Computed values

RPBE on r2SCAN geometries run on Ni-site Ag in amorphous Ni₅₀Zr₅₀, site average (remark: not checked against measurements; a learned potential made the glass; only 2 sites gave a value) finished: ΔE_sub, reference: bulk Ag, bulk Ni = 1.23 eV